First-principles data

* CsCrH2F6 (space group C2/c): r²SCAN+U+rVV10 ΔH_f -2.5 eV per atom
* La2Cu2AsO2Se (space group P4mm, no. 99): DFT-r2SCAN per-atom electron population of the occupied Se(4p) states 4.8, centre of gravity of the occupied Se 4p states with respect to the Fermi energy -3.46 eV
* LiCrHfSe4 (space group P2/m): DFT-r2SCAN valence-band hole effective mass at an angle of 2° to the reciprocal axis a* 0.25 m_e, b-axis hole mass m_h,b 0.57 m_e, m_h* (2° from c) 7.8 m_e
* Cr2TiO5 (space group C2/c, no. 15): r²SCAN+U conduction-band effective mass 2.90 m_e
* LaRhAgSn2 (space group P4/nmm): DFT-r2SCAN unscreened plasma energy of the conduction electrons 4.45 eV, minimum Drude plasma frequency over polarization directions 3.32 eV, lowest-energy plasmon 12.91 eV, plasmonic figure of merit −ε′/ε″ at 633 nm 0.12, α_s (opaque sample) 44 %, visible light transmittance of a 10 nm film 36 %
* Cu6Au2Al (space group C2/m, no. 12): DFT-r2SCAN avg. Im ε_inter for λ from 800 to 2500 nm 32
* Rb2Bi2O5 (space group P1, no. 1): r²SCAN shifted to the HSE06 gap refractive index at 589 nm nearly normal to the ab plane 1.91, n(589 nm) at 22° from the b axis 2.02, n(589 nm) at 7° from the a axis 2.03
* Rb2Ga2Sb2Se (space group C2/m, no. 12): r²SCAN+rVV10 shifted to the HSE06 gap refractive index at 589 nm for light polarized along b 3.26, refractive index at 589 nm nearly normal to the ab plane 3.14, n(589 nm) at 6° from the a axis 3.56
* CrMoF5 (space group P2_1/c, no. 14): r²SCAN+U K/G 2.08, v_l 4.01 km s⁻¹, shear sound velocity 2.17 km s⁻¹, average acoustic velocity 2.42 km s⁻¹, Debye temperature θ_D 294 K, κ_min 0.77 W m⁻¹ K⁻¹
* AgGaTe2 (space group P2_1/c, no. 14): r²SCAN+rVV10 G-modulus 16.2 GPa, E 43.2 GPa, transverse contraction ratio 0.33, volumetric mass density 6.12 g/cc, incompressibility K 42.6 GPa, universal anisotropic index 0.44; vs observed: AgGaTe2 (chalcopyrite, I-42d): density 6.05 g/cm³ (X-ray), bulk modulus 35.7 GPa
* ZnMnGa4S8 (space group C2, no. 5): DFT-r2SCAN principal EFG component V_zz at the Zn site 1.40 ×10²¹ V/m², η of the EFG at Zn 0.14, modulus of the zinc nuclear quadrupole coupling e²Qq/h 4.13 MHz, highest zero-field quadrupole resonance frequency of the Zn nuclei 1.23 MHz, principal EFG component V_zz at the Mn site 1.24 ×10²¹ V/m², η of the EFG at Mn 0.25
* Sr2NiGe3 (space group Fmmm, no. 69): DFT-r2SCAN L* 70, CIELAB a* (+ red, − green) 0.00, CIELAB b* 0.00, metric chroma C*_ab 0.00
* KHgSbS3 (space group C2/c, no. 15): r²SCAN+SOC spin splitting of the valence band 0.00 meV, VB spin-splitting coefficient α 0.00 eV Å, conduction band spin-splitting energy 0.00 meV, conduction-band spin-splitting coefficient α 0.00 eV Å
* BaInSi (space group P6_3/mmc, no. 194): DFT-r2SCAN mean net atomic charge of Ba from Bader analysis 1.22 e, mean net atomic charge of In from Bader analysis -0.27 e, mean net atomic charge of Si from Bader analysis -0.95 e
* Ba4RhSb (space group C2/c, no. 15): DFT-r2SCAN Ba 5d partial density of states at the Fermi level per eV per Ba atom 0.66, Rh 4d partial density of states at the Fermi level per eV per Rh atom 0.20, Sb 5s partial density of states at the Fermi level per eV per Sb atom 0.013, Sb 5p partial density of states at the Fermi level per eV per Sb atom 0.13
* C8H6O5Pb (space group P2_1/c, no. 14): r²SCAN+rVV10 mean net atomic charge of Pb from Bader analysis 1.53 e, mean net atomic charge of H from Bader analysis 0.27 e, mean net atomic charge of C from Bader analysis 0.40 e, mean net atomic charge of O from Bader analysis -1.27 e